First-principles data

Within optPBE-vdW, the (100) surface of Pb3Sn2SSe4 (space group I4/mmm) (6.4 Å film) (remark: doubtful) is found to have a work function of 4.21 eV.
Within r2SCAN, Hf₂Zr₂C₃(0 0 1) surface (space group P1̄, #2) (16.8 Å film) is found to have a work function of 3.11 eV.
The (001) surface of TiNb (space group P4/nmm) (6.4 Å film) was studied in MGGAC, where its work function equals 3.42 eV.
Within HSE06, B19 TiAu martensite(1 0 0) surface (13.8 Å film) is found to have a work function of 4.27 eV.
As measured, YSi2 (phase not stated) has a work function of 3.26 eV. Within HSE06, YSi₂(101̄1) surface (space group P6/mmm, #191) (13.1 Å film) is found to have a work function of 4.04 eV.
Within PBEsol, In₂Ge(1 1 0) surface (space group Fm3̄m, #225) (4.8 Å film) is found to have a work function of 4.27 eV.
The (101) surface of NbCo3Al2 (space group P4/mmm) (10.6 Å film) was studied in r2SCAN+rVV10, where its work function equals 4.16 eV.
A thin (110)-oriented layer of TiMo₂ (about 11 Å thick, with Al for the outermost Ti) was studied in HSE12s+SOC, where its work function equals 4.50 eV.
Within HSE06, Cu₈Sn(0 0 1) surface (space group I4/mmm, #139) (7.4 Å film) (remark: doubtful: the k-mesh, or the interpolation on it, may be too coarse) is found to have a work function of 4.46 eV.
IrNi₅Zn₄(1 0 1) surface (space group P4/mmm, #123) (10.4 Å film) was studied in vdW-DF2, where its work function equals 4.73 eV.
A (110) film of NbNi2Sn (about 11 Å thick, with Pb for the outermost Sn) was studied in PBEsol, where its work function equals 4.40 eV.
Hf₈Sn(1 0 0) surface (space group I4/mmm, #139) (18.9 Å film) was studied in r2SCAN, where its work function equals 3.53 eV.
Within PBEsol, the (110) surface of Zr3Pd2In (space group P4/mmm) (4.4 Å film) is found to have a work function of 3.80 eV.
AuZn₂Ga(1 1 0) surface (space group P4/mmm, #123) (12.3 Å film) was studied in PBEsol, where its work function equals 4.41 eV.
Within LDA, the (010) surface of Ti2VSi2Ge (space group Cmmm) (12.8 Å film) is found to have a work function of 4.04 eV.
ScNiP(0 1 0) surface (space group Pnma, #62) (3.7 Å film) was studied in r2SCAN, where its work function equals 3.44 eV.
Within PBEsol+SOC, Co₂Pt₅Ni₃(1 0 0) surface (space group C2/m, #12) (4.1 Å film) is found to have a work function of 4.98 eV.
Within r2SCAN, In₂Te(0001) surface (space group P3̄m1, #164) (16.6 Å film) is found to have a work function of 3.63 eV.
The (110) surface of HfTi3C2N2 (space group P4mm) (6.5 Å film) was studied in r2SCAN+SOC, where its work function equals 3.26 eV.
Within HSE06, Mg₂Ru₂Sn(1 0 0) surface (space group P4/mbm, #127) (9.9 Å film) is found to have a work function of 3.84 eV.
Within PBEsol, Cs₂IrCl₄Br₂(1 0 0) surface (space group I4/mmm, #139) (11.1 Å film) is found to have a work function of 5.97 eV.
La₃Ni₂N₃P₂(1 0 0) surface (space group I4/mmm, #139) (7.5 Å film) was studied in vdW-DF3-opt2, where its work function equals 3.18 eV.
Within LDA, LaYPS(112̄0) surface (space group R3m, #160) (10.1 Å film) is found to have a work function of 3.03 eV.
Within BLYP, Mg₅Sn₂(1 1 0) surface (space group Ibam, #72) (13.1 Å film) is found to have a work function of 3.22 eV.